Calculated properties

At the harmonic transition-state theory on rev-vdW-DF2 level, the H-transfer step from adsorbed CH3CH2CH to the Ir(100) surface, CH3CH2CH* → CH3CH2C* + H* (remark: this method missed its lab check on barriers) shows a log10 of the forward rate constant in s⁻¹ at 200 °C of 12.6, a log10 of the forward rate constant in s⁻¹ at 300 °C of 12.6, a log10 of the forward rate constant in s⁻¹ at 400 °C of 12.7 and a 300 °C reverse rate constant per site at unit coverages, log10(k/s⁻¹) of 4.3. At the LAK ΔSCF on r²SCAN geometries level, an In atom (with a share of the trapped electrons; neighbours O at 2.17, 2.20 and 2.29 Å; nearest metal In at 2.92 Å; 4.08 Å from the defect) at an O vacancy holding one H (charge -1; as H on metal; the missing O was bonded to 2 In and 2 Ga; nearest metals Ga at 1.8 Å, In at 2.4 Å, Ga at 2.5 Å, In at 3.1 Å and In at 3.3 Å) in amorphous In-Ga-Zn oxide (In:Ga:Zn = 2:3:1) (remark: not checked against measurements; a learned potential made the glass; it may ionize in a larger cell; metals trap two of the electrons, and in HSE06 such forms are almost never as stable as charge +1; without the cell's charged background, about 0.2 eV higher per unit of positive charge) shows a ΔE_B(In 3d) with respect to the pristine-film In average of -0.51 eV. At the r²SCAN+rVV10 level, the reaction N-H* + AlMe2(OiPr) → N-AlMe(OiPr)* + CH4 (first ligand exchange) on TiN(111) with a full monolayer of NH in the next-layer N positions (cell cross-section 0.93 nm² parallel to the surface) (remark: this method missed its lab check on barriers) shows an activation energy with respect to the adsorbed reactant of 0.80 eV, a relative energy of the transition state (zero = separated reactants) of -0.58 eV, a reverse barrier from the adsorbed products of 1.88 eV and a maximum uphill energy along the full pathway through desorption, from any state to any later one of 0.80 eV. At the HSE06+D3(BJ)//r²SCAN+rVV10 level, a 4-atom gold nucleus on the surface of monolayer MoSe2 (most favorable adsorption geometry found, cluster unreacted with the surface) (remark: the same calculation in r2SCAN+rVV10 missed its lab check) shows an average adatom–adatom binding energy per atom of the cluster, isolated-adatom reference (positive = attractive) of 1.12 eV, a cohesive energy per atom of the adsorbed cluster, including its bonding to the surface, vs. free atoms (positive = bound) of 2.14 eV and a dissociation energy into adsorbed 2-atom and 2-atom clusters of 1.21 eV. According to hybrid DFT (HSE06), O on N's site with added H near the interface of pseudomorphic Al0.25Ga0.75N on GaN(0001) (interface 1 (Al0.25Ga0.75N on Ga-polar GaN(0001)), 4.2 Å into the GaN) (remark: one site in one model; not checked against measurements) has an E_bind of H (isolated-atom reference, positive = stable against loss of the atom), same charge +1 with and without the atom of -0.68 eV. According to RPBE, Cl diffusion along the Σ9 (221)[1-10] symmetric tilt grain boundary in fcc Cu (remark: the same calculation in r2SCAN missed its lab check) has a total activation energy for diffusion along [1-10] of 0.57 eV and a total activation energy for diffusion along [11-4] of 0.64 eV. At the r²SCAN+rVV10 level, a surface O atom (bonded to Hf, and to W of the adsorbate; 0.2 Å above the adsorbate-free surface's top heavy atom) beside reacted WCl6 (split into Cl5W (on Hf and O) and Cl (on Hf)) on (-111)-oriented monoclinic HfO2 after surface hydroxylation (2.3 × 10¹⁴ terminal and 2.3 × 10¹⁴ bridging OH groups/cm²) (θ = 0.76 nm⁻²) (remark: other products may be lower) shows an oxygen–hafnium bond length of 2.17 angstrom and a surface–adsorbate O–W bond length of 1.76 angstrom. At the ωB97M-V/SMD//B3LYP-D4 level, the second activated complex formed as HF splits the scandium–oxygen bond of Sc(OH)F(H2O)-OSc(OH)2(H2O) (a cluster mimicking Sc2O3) in aqueous solution (3 further explicit waters, etchant at 1 mol/L, a path on which the metal first binds the new group; at this point: Sc-O breaks) shows a WBI(Sc–O_leaving) of 0.06.